| compound | symmetry | functional | remark | average electron effective mass [mₑ] |
|---|---|---|---|---|
| ZnAlAsS | R3m | r2SCAN | - | 0.20 |
| HfPtS3Se | Pm, monoclinic | HSE03 | - | 0.44 |
| SnSi2N4 | P2_1/m, monoclinic | GFN1-xTB (tight binding) | doubtful: it relaxed to a cell whose proportions differ from the given one's by over 8% | 0.64 |
| Cs3CoH6 | Fm-3m, cubic | MS-B86bl | - | 0.61 |